Calculated properties

sinoite (Si2N2O), Zn atom occupying a Si lattice site (ZnSi), charge 0, spin 1, about C1 symmetry, nucleus: N with 2 Si at 1.73 to 1.74 Å and 1 Zn at 1.99 Å, with the most spin, mean of 2 alike / DFT-HSE06 / smallest-magnitude principal value of the ¹⁴N hyperfine tensor: -4.96 MHz / nitrogen-14 hyperfine interaction tensor eigenvalue with the middle absolute value: -5.78 MHz / A(¹⁴N) principal value (largest in magnitude): 50.2 MHz / core polarisation term of the ¹⁴N isotropic HFCC: -18.5 MHz
wurtzite AlN, vacancy–B defect pair (VAl–BAl), charge 0, spin 3/2, about C1 symmetry, nucleus: N with 3 Al at 1.85 Å, 3.42 Å from the atom with the most spin / DFT-HSE06 / smallest-magnitude principal value of the ¹⁴N hyperfine tensor: 2.51 MHz / nitrogen-14 hyperfine interaction tensor eigenvalue with the middle absolute value: 2.56 MHz / A(¹⁴N) principal value (largest in magnitude): 24.4 MHz / core polarisation term of the ¹⁴N isotropic HFCC: -7.47 MHz
β-Si3N4 (space group P63/m), O–C defect pair (ON–CSi), charge -2, spin 1/2, on the N site with 3 Si at a mean 1.74 Å, about C1 symmetry, nucleus: N with 1 C at 1.46 Å and 2 Si at 1.74 Å, 1.46 Å from the atom with the most spin / DFT-HSE06 / smallest-magnitude principal value of the ¹⁴N hyperfine tensor: 4.94 MHz / nitrogen-14 hyperfine interaction tensor eigenvalue with the middle absolute value: -6.12 MHz / A(¹⁴N) principal value (largest in magnitude): -7.03 MHz / core polarisation term of the ¹⁴N isotropic HFCC: -2.95 MHz
wurtzite GaN, vacancy–B defect pair (VGa–BGa), charge 0, spin 3/2, about C1 symmetry, nucleus: N with 3 Ga at 1.92 to 1.93 Å, 3.61 Å from the atom with the most spin / DFT-HSE06 / smallest-magnitude principal value of the ¹⁴N hyperfine tensor: -0.08 MHz / nitrogen-14 hyperfine interaction tensor eigenvalue with the middle absolute value: -0.15 MHz / A(¹⁴N) principal value (largest in magnitude): 36.8 MHz / core polarisation term of the ¹⁴N isotropic HFCC: -12.6 MHz